[r2SCAN] BaInAlF6 [P3m1]: vibrational contribution to the free energy at 50 K = 46 meV/atom, vibrational contribution to the free energy at 100 K = 43 meV/atom, vibrational contribution to the free energy at 200 K = 26 meV/atom, vibrational contribution to the free energy at 298 K = 0.0 meV/atom, vibrational contribution to the free energy at 600 K = -118 meV/atom, vibrational contribution to the free energy at 1000 K = -333 meV/atom
[HSE06 + spin-orbit coupling] Nb2Ru3Sn2 [R3m], holes: largest ratio of power factor to scattering time at room temperature = 16 ×10¹⁰ W/(m K² s), largest ratio of power factor to scattering time at 600 K = 37 ×10¹⁰ W/(m K² s), largest ratio of power factor to scattering time at 900 K = 59 ×10¹⁰ W/(m K² s)